{"compound": "(001)-oriented AlTa3 surface", "space_group": "Cmcm", "method": "DFT-r2SCAN", "remark": "on (001), next to Ta", "barrier to splitting adsorbed NH3 in r2SCAN [eV]": 0.68, "transition-state energy for splitting NH3 in r2SCAN [eV]": -0.37}
{"compound": "(221)-oriented In5Sc3 surface", "space_group": "Cmmm", "method": "DFT-r2SCAN", "remark": "on (221), next to Sc", "barrier to splitting adsorbed NH3 in r2SCAN [eV]": 1.05, "transition-state energy for splitting NH3 in r2SCAN [eV]": -0.043}